Formula  Case  Functional  Remark  Result
reaction SiH2F2(a) → SiHF2(a) + H(a) on RhSi(011) in the MnP structure with Si termination (axes b < a < c)  -  RPBE//rev-vdW-DF2  not checked against measurements  reaction energy (each species adsorbed separately) -0.89 eV
the reaction CCHCHC(CH)CHC* → CCHCHCCHC* + CH* on Ru(0001)  -  RPBE//rev-vdW-DF2  not checked against measurements  reaction energy (each species adsorbed separately) -0.50 eV
acac detachment on Al/Co-terminated CoAl(110) (Al(N(CH3)2)(acac) → Al(N(CH3)2) + acac, all species adsorbed)  acac: acetylacetonate  r²SCAN+rVV10//rev-vdW-DF2  this method puts whole depositions too far uphill; the slab's lower magnetic state isn't used  reaction energy (each species adsorbed separately) 0.41 eV
clean cobalt (0001) surface  reaction [C5H7O2]* + Ru(tmm)(CO)3 → [C5H7O2]Ru(tmm)(CO)2* + CO (Ru(tmm)(CO)3 = tricarbonyl(trimethylenemethane)ruthenium) at a full inhibitor layer of acetylacetone (enol) (bound by Hacac → C5H7O2* + ½ H2; 2.7 per nm²), 1.47 nm² supercell  r²SCAN+rVV10  not checked against measurements  reaction energy (from the separated reactants to the adsorbed products) 1.27 eV
H/AlN(0001), with the reaction site excluded from the H coverage  reaction NH2* + H* → NH* + H2(g) (elimination from an adsorbed fragment; the group's H leaves with the other site's H) at two neighbouring top atoms (Al-NH2 and Al-H), θ_H = 0.75 ML, cell area 1.00 nm²  ωB97M-V//r²SCAN+rVV10  not checked against measurements; the surface rearranged as it relaxed  reaction energy (to the separated products) 1.01 eV; reaction energy (to the adsorbed products, before desorption) 0.63 eV; desorption energy of the gaseous product 0.38 eV
the reaction Al(acac)I2* → Al(acac)I* + I* on Al-terminated θ-CuAl2(001)  acac: acetylacetonate  optB88-vdW//rev-vdW-DF2  this method puts whole depositions too far uphill; an adsorbate has partly split; the surface itself rearranges  reaction energy (each species adsorbed separately) -0.17 eV
reaction Mo(Cp)* + O* → Mo(cyclo[CCHCHCHCH])* + OH* on Mo(110)  -  RPBE//rev-vdW-DF2  this method puts whole depositions too far uphill  reaction energy (each species adsorbed separately) 0.84 eV
the reaction CH3N* → CH3* + N* on Si-terminated C49-TiSi2(021) (axes a < c < b)  -  RPBE//rev-vdW-DF2  not checked against measurements  reaction energy (each species adsorbed separately) -0.68 eV
amorphous HfO2 with 6.7 OH per 100 Å² of surface  reaction Hf(NEtMe)4 → HfC12H32N4(H)* (in which the surface's O-H bond parts, with what it took from the surface in brackets; Hf(NEtMe)4 = tetrakis(ethylmethylamido)hafnium) at a full inhibitor layer of aniline (bound by aniline + OH* → C6H6N* + H2O; 4.2 per nm²), 1.19 nm² supercell  optB88-vdW//r²SCAN+rVV10  not checked against measurements; a product has no bond to the surface, and might desorb; a surface atom is drawn up, over an unknown barrier; one patch of a glass that a learned potential made  reaction energy (from the separated reactants to the adsorbed products) 0.45 eV
decomposition of adsorbed SiBr3 to adsorbed SiBr2 and adsorbed Br on silicon-terminated TiSi(210) (indexed with b < c < a)  -  r²SCAN+rVV10//rev-vdW-DF2  not checked against measurements  reaction energy (each species adsorbed separately) -0.16 eV
splitting of adsorbed CN into adsorbed carbon and adsorbed N on Si-terminated Mo5Si3(110)  -  r²SCAN+rVV10//rev-vdW-DF2  not checked against measurements  reaction energy (each species adsorbed separately) 0.00 eV
the reaction BH2Cl* → BH2* + Cl* on Rh(211)  -  rev-vdW-DF2  not checked against measurements  reaction energy (each species adsorbed separately) -0.71 eV
dissociation of adsorbed CH3C into adsorbed CH2C and H on Cu(111)  -  optB88-vdW//rev-vdW-DF2  not checked against measurements  reaction energy (each species adsorbed separately) 0.31 eV
amorphous WO3 with 4.1 × 10¹⁴ OH/cm² (model of W native oxide)  reaction [C4H12NSi]H* + Ru(EtCp)2 → [C4H12NSi]Ru(EtCp)* + EtCpH (Ru(EtCp)2 = bis(ethylcyclopentadienyl)ruthenium) at a full inhibitor layer of bis(dimethylamino)dimethylsilane (bound by SiMe2(NMe2)2 + 2 H* → SiC4H13N* + C2H7N; 2.0 per nm²), less one molecule per cell,, 1.46 nm² supercell  HSE06-D3(BJ)//r²SCAN+rVV10  not checked against measurements; a structure isn't fully relaxed; one patch of a glass that a learned potential made  reaction energy (from the separated reactants to the separated products) 2.11 eV
CH3NH2(ads) → CH2NH2(ads) + H(ads) on Al-terminated Al3Ta(110)  -  r²SCAN+rVV10//rev-vdW-DF2  not checked against measurements  reaction energy (each species adsorbed separately) 0.48 eV
dissociation step *Al(CH3)Br2 → *AlBr2 + *CH3 on the (111) facet of Al3Sc terminated by both Al and Sc  -  RPBE//rev-vdW-DF2  this method puts whole depositions too far uphill  reaction energy (each species adsorbed separately) 0.31 eV